GeRe8 (I4/mmm)
functional: DFT-PBEsol
lowest optical-branch frequency at the BZ center (negative for an imaginary mode): 77.41 cm^-1

Co2NiZnZr4 (R-3m)
functional: DFT-r2SCAN
calculated density: 7.609 g/cm^3
⟨dNN⟩: 2.724 Å
lattice constant a: 4.514 Å
cell parameter along the c axis: 22.52 Å
average distance from the Zr site to its 14 nearest neighbors: 2.968 Å

MgCu2-type Ni2Sc, pressurized to 10 GPa
functional: DFT-r2SCAN
DOS within ~0.2 eV of EF: 0.615 states/eV per atom

AuGa2LaRh (P4/nmm)
functional: DFT-HSE06
DOS within ~0.2 eV of EF: 0.558 states/eV per atom

As2C2F12N2Te4 (P2_1/c), pressurized to 2 GPa
functional: r²SCAN+D4
electron effective mass: 1.56 m_0

NiTa7 (Im-3m), +1.5% equibiaxial strain in (110)
functional: DFT-PBEsol
atomic volume: 17.0 Å3/atom

As5Ir5Ta4 (I-4)
functional: DFT-PBEsol
directionally averaged hole effective mass (harmonic mean): 0.767 m_0

CdKMg3P3 (Pmm2)
functional: DFT-PBEsol
atomic volume: 23.4 Å3/atom